Calculated properties

Compound & Case & Theory & Remark & Ru 3d5/2 relative binding energy (substrate line set to zero) [eV] & Initial-state part of BE(Ru 3d5/2) − BE(substrate Ru 3d5/2) [eV] & Ru 3d5/2 core-level shift from the substrate line (final-state part only) [eV] \\
\hline
bare RuAl(110) & surface Ru atom (bonded to 6 Al and 4 Ru, and to C and Mg of the adsorbate; 0.2 Å above the adsorbate-free surface's top heavy atom; one of 2 alike) beside intact adsorbed MgCp2, coverage 1.00 per nm² & r2SCAN ΔSCF on r2SCAN+rVV10 geometries & its lab check passed, but had no case like this; partly dissociated, with a bond stretched by over 18%; at best metastable, as a reacted form is lower & 0.14 & 0.21 & -0.07 \\